c-C(CH$_2$CH$_3$)CH$_2$CH$_2$CH$_2$CH$_2$/Co(0001) | rev-vdW-DF2 | shortest bond from adsorbate C to surface Co: 2.05 Å | longest C-C bond length within the adsorbate: 1.56 Å